Calculated properties

CCr$_3$N$_5$Ti$_3$ (space group #156) by r2SCAN → formation energy -1.2 eV/atom
HgSe$_2$Te$_2$Zn$_3$ (space group #160) by LDA (remark: doubtful: it includes the strain energy of another functional's geometry) → formation energy -0.3 eV/atom
InRh$_2$V$_2$ (space group #139) by LDA → formation energy -0.4 eV/atom
AsCaO$_6$Sb (space group #149) by SevenNet-0 (machine-learned potential) → formation energy -1.9 eV/atom
TaCsCl3 (space group P6_3/mmc) by PBEsol → formation energy -1.3 eV/atom
RuS$_4$ (space group #15) by LDA (remark: doubtful: it relaxed to a cell whose proportions differ from the given one's by over 8%) → formation energy -0.1 eV/atom
Co$_2$CuPt (space group #99) by r2SCAN → formation energy 0.0 eV/atom
CoF$_4$Sr (space group #63) by PBEsol → formation energy -2.7 eV/atom
CoF$_6$Ga (space group #148) by r2SCAN → formation energy -2.5 eV/atom
Ruddlesden–Popper O$_7$Sr$_3$Ti$_2$ (space group #139) by vdW-DF2 (remark: doubtful: it includes the strain energy of another functional's geometry) → formation energy -3.5 eV/atom
HfSn2PtSe8 (space group P2/m) by vdW-DF2 → formation energy -0.5 eV/atom
BiIrO$_6$Rb (space group #149) by PBEsol (remark: doubtful) → formation energy -1.0 eV/atom
MgPd$_2$Ti (space group #65) by r2SCAN → formation energy -0.6 eV/atom
AgIn$_2$Sc (space group #225) by r2SCAN → formation energy -0.2 eV/atom
Y3Cd4Al2 (space group C2/m) by MS0 (remark: doubtful: it includes the strain energy of another functional's geometry) → formation energy -0.5 eV/atom
Au$_2$K$_2$Te$_4$Zr (space group #5) by WC (remark: doubtful: it includes the strain energy of another functional's geometry) → formation energy -0.6 eV/atom